DFT results

## CaPdCl4 (space group I4/mcm)
optPBE-vdW results
formation energy per atom: -1.62 eV atom⁻¹

## CrFeB4 (space group P6/mmm)
GGA-PBEsol results
mean density of states in a window of roughly ±0.4 eV centred on EF: 0.634 states/eV per atom
spin polarization ratio near the Fermi energy: 11.98 %
Hill-averaged shear modulus GH: 151.6 GPa
VRH Young's modulus: 383.9 GPa
C11: 554.4 GPa
C12: 195.5 GPa

## CaMgSn₂Al (space group I4̄m2), on the lattice of CaMgGa2Al
GGA-PBEsol results
mean density of states in a window of roughly ±0.2 eV centred on EF: 0.385 states/eV per atom

## As₄Se₃ (space group R3̄m)
HSE06+D3(BJ) results
computed band gap: 0.00 eV

## W₅Al₂C₃ (space group R3̄m)
HSE12s results
mean density of states in a window of roughly ±0.2 eV centred on EF: 0.541 states/eV per atom

## HfInS₂ (space group R3̄m)
SCAN results
remark: doubtful: it includes the strain energy of another functional's geometry
formation energy per atom: -1.30 eV atom⁻¹

## 10H-ZnS (space group P6₃mc)
LC-ωPBE results
computed minimum direct band gap: 8.214 eV
lab value: ZnS (zinc blende, F-43m): band gap = 3.7 eV

## MoCu₃RuNi₃ (space group Pmm2)
SevenNet-0 (machine-learned potential) results
cell volume per atom: 12.3 A^3/atom

## Mg₄Pt₂Ag (space group R3̄m), -0.8% biaxial strain in the (0001) plane
MN12-L results
mean density of states in a window of roughly ±0.2 eV centred on EF: 0.355 states/eV per atom

## La3Y3P2As4 (space group C2), -1.5% uniaxial strain along [010]
GGA-PBEsol results
cell volume per atom: 25.4 A^3/atom

## La₂Pd₃PtAgGa₃ (space group Cm), -3% biaxial strain in the (001) plane
GGA-PBEsol results
unit-cell edge length a: 7.930 Å
unit-cell parameter b: 7.989 Å
c-axis length: 12.53 Å
theoretical density: 9.787 g cm⁻³
mean NN distance: 2.653 Å
shortest center-to-vertex distance in the Pt coordination polyhedron: 2.494 Å

## COS (space group R3m), +1% biaxial strain in the (10-10) plane
r2SCAN+rVV10 results
remark: doubtful
directionally averaged hole effective mass (harmonic mean): 3.410 m₀

## Ga₂SeS (space group Cm), -3% uniaxial strain along [100]
HSE06+D3 results
computed band gap: 2.03 eV

## Sr₂HfNiO₆ (space group P4/mmm), P4/mmm order with 33% unlike pairs
PBEsol+DMFT results
largest long-lived d-shell local moment in the paramagnetic state: 0.158 Bohr magnetons
maximum instantaneous local moment of a d shell: 1.228 Bohr magnetons
effective mass enhancement: 1.165

## In₂Sn₃S₃Te₃ (space group R3m)
rVV10 results
mean density of states in a window of roughly ±0.4 eV centred on EF: 0.326 states/eV per atom

## Sn₂AsP (space group Amm2)
PET-MAD-S 1.6 (machine-learned potential) results
Hill-averaged shear modulus GH: 34.34 GPa
VRH Young's modulus: 86.90 GPa
isotropic Poisson ratio (VRH): 0.265
speed of sound (longitudinal, polycrystalline): 4.223 km s⁻¹
polycrystalline shear wave velocity: 2.387 km s⁻¹
Debye temperature ΘD from the average sound velocity: 275.4 K